Calculated properties

[HISS] O vacancy with added NH near the interface of nitrided SiO2 on the polar faces of 4H-SiC, depth 0.9 Å in the nitrided amorphous SiO2 from interface 1 with the Si-face (0001) 4H-SiC (remark: one site in one model; shallow levels aren't counted; the passivant doesn't stay bonded at the defect; includes a wider rearrangement of the stack; its rebonding leaves an atom further out short of a bond): stable charge with the Fermi level at the VBM of 4H-SiC = 2 e, stable charge with the Fermi level at the CBM of 4H-SiC = -2 e